DFT results

Crystal  Symmetry  Case  Method  Remark  Highest Γ-point phonon frequency [1/cm]
PdNi2Ge4  R-3m  +1.5% biaxial strain in the (0001) plane  GGA-PBEsol  without LO-TO splitting  269
orthorhombic SrAgZnAl2  Imm2, #44  -  PET-MAD-S 1.6 (machine-learned potential)  without LO-TO splitting  301
cubic Li3Tl  Fm-3m, #225  3 GPa  HSEsol  without LO-TO splitting  392
monoclinic SnSi4Ge2C  Cm, #8  under biaxial strain of -4.5% in the (001) plane  PET-OMat-S (machine-learned potential)  without LO-TO splitting  738